Simulation summary

H2O adsorbed on α-quartz SiO2(10-10) with 7.6 vicinal silanols per nm², molecular adsorption, coverage 0.76 nm⁻² / r²SCAN+rVV10 / shortest hydrogen bond (O-H···O, from the surface's H to the acceptor) 1.57 Å / largest change in O-H bond length on adsorption 0.018 Å